pristine W(110), reaction Hf(NMe2)4 → Hf(NMe2)3* + NMe2* (Hf(NMe2)4 = tetrakis(dimethylamido)hafnium) at a full inhibitor layer of pentanenitrile (bound by BuCN → C5H8N* + ½ H2; 2.7 per nm²), 1.48 nm² surface unit cell, gas-phase pressure of 10 Pa
functional: transition-state theory on r²SCAN+rVV10
remark: not checked against measurements; the product can fall back, so it assumes a further step that takes 1 s; with estimated vibrations
log10 of the net rate per site in s⁻¹, ignoring competing reactions (150 °C): -21.7
log10 of the net rate per site in s⁻¹, ignoring competing reactions (250 °C): -21.3
log10 of the net rate per site in s⁻¹, ignoring competing reactions (350 °C): -21.1

amorphous SiO₂ with 4.1 OH/nm², reaction O-H* + TiBr4 → O-TiBr3* + HBr at a full inhibitor layer of (dimethylamino)trimethylsilane (bound by SiMe3(NMe2) + H* → SiC3H9* + C2H7N; 2.8 per nm²), 1.45 nm² surface unit cell, gas-phase pressure of 10 Pa
functional: transition-state theory on rev-vdW-DF2//r²SCAN+rVV10
remark: not checked against measurements; one patch of a glass that a learned potential made; the slab has a lower form; with estimated vibrations
log10 of the net rate per site in s⁻¹, ignoring competing reactions (250 °C): -18.7
log10 of the net rate per site in s⁻¹, ignoring competing reactions (400 °C): -14.8
log10 of the net rate per site in s⁻¹, ignoring competing reactions (550 °C): -12.2

pristine Ru(0001), reaction Ru(acac)3 → C15H20O6Ru* + H* (by C-H scission; Ru(acac)3 = tris(acetylacetonato)ruthenium) at a full inhibitor layer of acetic acid (bound by AcOH → C2H3O2* + ½ H2; 7.6 per nm²), 1.57 nm² surface unit cell, gas-phase pressure of 10 Pa
functional: transition-state theory on optB88-vdW//r²SCAN+rVV10
remark: not checked against measurements; a higher saddle may lie on the way; a product has no bond to the surface, and might desorb; assumes that the H is carried off; the inhibitors move aside, over an unknown barrier; with estimated vibrations
log10 of the net rate per site in s⁻¹, ignoring competing reactions (150 °C): -28.0
log10 of the net rate per site in s⁻¹, ignoring competing reactions (250 °C): -24.0
log10 of the net rate per site in s⁻¹, ignoring competing reactions (350 °C): -21.2

bare Cu(111), reaction [C4H9S]* + SiH3(NSi2H6) → NSi2H6* + [C4H9S]SiH3 at a full inhibitor layer of butanethiol (bound by BuSH → C4H9S* + ½ H2; 6.1 per nm²), less one molecule per cell,, 1.48 nm² cell, gas at 10 Pa
functional: transition-state theory on r²SCAN+rVV10
remark: not checked against measurements; an unconfirmed saddle; other bonds change too; with estimated vibrations
log10 of the net rate per site in s⁻¹, ignoring competing reactions (150 °C): -21.1
log10 of the net rate per site in s⁻¹, ignoring competing reactions (250 °C): -17.5
log10 of the net rate per site in s⁻¹, ignoring competing reactions (350 °C): -15.0

hydroxylated monoclinic HfO₂(1̄11) slab with a terminal OH density of 2.3 nm⁻² and a bridging OH density of 2.3 nm⁻², reaction RuCp2 → Ru(C5H5)* + C5H5* (RuCp2 = bis(cyclopentadienyl)ruthenium), 1.31 nm² surface unit cell, gas-phase pressure of 10 Pa
functional: transition-state theory on ωB97M-V//r²SCAN+rVV10
remark: r2SCAN+rVV10 missed its lab check on sticking probabilities; the adsorbed and transition states count from slightly different forms of the surface; the product can fall back, so it assumes a further step that takes 1 s; with estimated vibrations
log10 of the net rate per site in s⁻¹, ignoring competing reactions (150 °C): -21.7
log10 of the net rate per site in s⁻¹, ignoring competing reactions (250 °C): -20.0
log10 of the net rate per site in s⁻¹, ignoring competing reactions (350 °C): -18.9
log10 of the net rate per site in s⁻¹, ignoring competing reactions (450 °C): -18.0

bare TiN(100) slab, reaction [C2HN3]H* + RuO4 → [C2HN3]ORuO2(OH)* at a full inhibitor layer of 1,2,4-triazole (bound by triazole → C2H2N3* + ½ H2; 5.6 per nm²), 1.78 nm² surface unit cell, gas-phase pressure of 10 Pa
functional: transition-state theory on optB88-vdW//r²SCAN+rVV10
remark: not checked against measurements; with estimated vibrations
log10 of the net rate per site in s⁻¹, ignoring competing reactions (250 °C): -10.8
log10 of the net rate per site in s⁻¹, ignoring competing reactions (350 °C): -9.1